Computed values

formula	space group	functional	energy of mixing from ScLiHfSe4 and ScAgHfSe4 in the Imma structure [meV/atom]
AgHf2LiSc2Se8	Imm2, #44	DFT-HSE06	1.285